DFT results

RbPuBr$_5$ (C2/c, no. 15)
functional: r2SCAN+rVV10
density-of-states mass of conduction electrons: 9.1 m0
N$_c$ at 300 K: 6.8e+20 per cm³
ΔE to next CB (same spin): 0.00 eV
m$_h$: 6.7 m0
hole density-of-states effective mass: 9.4 m0
300 K effective density of valence-band states N$_V$: 7.2e+20 per cm³

CsRb2Bi (Fm-3m)
functional: r2SCAN+rVV10
density-of-states mass of conduction electrons: 0.13 m0
N$_c$ at 300 K: 1.2e+18 per cm³
splitting between the lowest and second-lowest conduction bands: 1.09 eV
m$_h$: 1.0 m0
hole density-of-states effective mass: 5.2 m0
300 K effective density of valence-band states N$_V$: 3e+20 per cm³

La$_2$ZnRuO$_6$ (R$\bar{3}$, no. 148)
functional: r2SCAN
density-of-states mass of conduction electrons: 2.9 m0
N$_c$ at 300 K: 1.2e+20 per cm³
ΔE to next CB (same spin): 0.24 eV
separation between E$_c$↑ and E$_c$↓: 1.54 eV
m$_h$: 6.2 m0
hole density-of-states effective mass: 8.8 m0

CaAu$_2$Br$_8$ (I422, no. 97)
functional: r2SCAN+rVV10
density-of-states mass of conduction electrons: 1.1 m0
N$_c$ at 300 K: 2.9e+19 per cm³
splitting between the lowest and second-lowest conduction bands: 0.84 eV
m$_h$: 2.4 m0
hole density-of-states effective mass: 5.1 m0
300 K effective density of valence-band states N$_V$: 2.8e+20 per cm³

NaLaSiS4 (P21)
functional: r2SCAN
density-of-states mass of conduction electrons: 2.6 m0
N$_c$ at 300 K: 1.1e+20 per cm³
splitting between the lowest and second-lowest conduction bands: 0.27 eV
m$_h$: 1.4 m0
hole density-of-states effective mass: 4.2 m0
300 K effective density of valence-band states N$_V$: 2.2e+20 per cm³

MgSn(SO$_4$)$_3$ (R3c, no. 161)
functional: r2SCAN
density-of-states mass of conduction electrons: 0.52 m0
N$_c$ at 300 K: 9.4e+18 per cm³
splitting between the lowest and second-lowest conduction bands: 2.32 eV
m$_h$: 3.0 m0
hole density-of-states effective mass: 3.1 m0
300 K effective density of valence-band states N$_V$: 1.4e+20 per cm³

BiRuSbO$_6$ (P$\bar{3}$1c, no. 163)
functional: r2SCAN
density-of-states mass of conduction electrons: 9.5 m0
N$_c$ at 300 K: 7.3e+20 per cm³
ΔE to next CB (same spin): 0.18 eV
m$_h$: 3.3 m0
hole density-of-states effective mass: 4.8 m0
300 K effective density of valence-band states N$_V$: 2.6e+20 per cm³

2H-AgGaO$_2$
functional: r2SCAN
density-of-states mass of conduction electrons: 0.37 m0
N$_c$ at 300 K: 5.7e+18 per cm³
splitting between the lowest and second-lowest conduction bands: 1.80 eV
m$_h$: 1.7 m0
hole density-of-states effective mass: 7.7 m0
300 K effective density of valence-band states N$_V$: 5.4e+20 per cm³

CoRuF$_6$ (R$\bar{3}$, no. 148)
functional: r2SCAN+U
density-of-states mass of conduction electrons: 19 m0
N$_c$ at 300 K: 2e+21 per cm³
ΔE to next CB (same spin): 0.00 eV
m$_h$: 27 m0
hole density-of-states effective mass: 18 m0
300 K effective density of valence-band states N$_V$: 1.9e+21 per cm³

C$_{12}$H$_{17}$NO$_3$S (P$\bar{1}$, no. 2)
functional: r2SCAN+rVV10
density-of-states mass of conduction electrons: 11 m0
N$_c$ at 300 K: 9.7e+20 per cm³
splitting between the lowest and second-lowest conduction bands: 0.01 eV
m$_h$: 22 m0
hole density-of-states effective mass: 15 m0
300 K effective density of valence-band states N$_V$: 1.4e+21 per cm³

Li$_2$V(CO$_3$)(PO$_4$) (P2$_1$, no. 4)
functional: r2SCAN+U
density-of-states mass of conduction electrons: 17 m0
N$_c$ at 300 K: 1.8e+21 per cm³
ΔE to next CB (same spin): 0.00 eV
separation between E$_c$↑ and E$_c$↓: 1.22 eV
m$_h$: 10 m0
hole density-of-states effective mass: 7.9 m0

Lu3PO3 (C2/m)
functional: r2SCAN
density-of-states mass of conduction electrons: 11 m0
N$_c$ at 300 K: 9.4e+20 per cm³
splitting between the lowest and second-lowest conduction bands: 0.38 eV
m$_h$: 0.40 m0
hole density-of-states effective mass: 1.5 m0
300 K effective density of valence-band states N$_V$: 4.6e+19 per cm³